{"formula": "monoclinic Cs2O5Ti2 (001)", "sg": "C2/m", "xc": "r²SCAN", "surface energy σ [J/m^2]": 0.24}
{"formula": "rhombohedral Na3Tl4", "sg": "R-3m", "xc": "r²SCAN", "ΔEf [eV per atom]": -0.16}
{"formula": "monoclinic O4WZn", "xc": "G0W0@r²SCAN", "calculated minimum direct G0W0 band gap without excitonic effects [eV]": 4.54}
{"formula": "orthorhombic ZnSiN2", "sg": "Pna21", "xc": "perturbation theory (r²SCAN)", "ε_inf specified in the AMSET settings": 4.8}
{"formula": "monoclinic Cr2F5 (201)", "sg": "C2/c", "xc": "r²SCAN+rVV10", "surface energy σ [J/m^2]": 0.80}
{"formula": "monoclinic HgMg2Te3", "sg": "Cc", "xc": "r²SCAN", "piezoelectric d coefficient for hydrostatic loading [pC/N]": 0.1, "maximum shear-mode piezoelectric charge coefficient [pC/N]": 5.0, "maximum thickness-shear electromechanical coupling coefficient k² [%]": 0.4, "figure of merit for sensing in a substrate-clamped film [GV/m]": 1.1}
{"formula": "orthorhombic CoMgNi", "sg": "Amm2", "xc": "r²SCAN", "bulk modulus B [GPa]": 128}
{"formula": "orthorhombic Ba4CCaCu2O9", "sg": "Cmm2", "xc": "r²SCAN+U+rVV10", "magnetic moment [μB per atom]": 0.00}
{"formula": "orthorhombic Pd4Sn3Sr2", "sg": "Cmce", "xc": "r²SCAN", "bulk modulus B [GPa]": 84}
{"formula": "ZnBe3Te4", "sg": "I-42m", "case": "temperature: 300", "xc": "Boltzmann equation in r²SCAN", "directionally averaged lattice contribution to the thermal conductivity at 300 K (DFT, r2SCAN) [W/m·K]": 21.62, "lowest directional κL at 300 K (r2SCAN, phonon BTE) [W/m·K]": 20.23, "ratio of maximum to minimum directional lattice thermal conductivity at 300 K from the Boltzmann transport equation with the r2SCAN functional": 1.10, "mean relative phonon linewidth at 300 K (r2SCAN) [%]": 0.5, "Wigner coherence term as a fraction of the total lattice thermal conductivity at 300 K (r2SCAN, Boltzmann transport) [%]": 0.35}
{"formula": "rhombohedral GeSc2Te", "sg": "R-3m", "xc": "r²SCAN", "cell volume per atom [Å³/atom]": 23.4}
{"formula": "monoclinic N2OS3", "sg": "Cc", "xc": "G0W0 with the Bethe-Salpeter equation (from r²SCAN)", "calculated optical band gap (G0W0-BSE) [eV]": 2.53, "lowest direct exciton energy (G0W0+BSE) [eV]": 2.60, "calculated binding energy of the exciton associated with the optical gap [eV]": 1.72}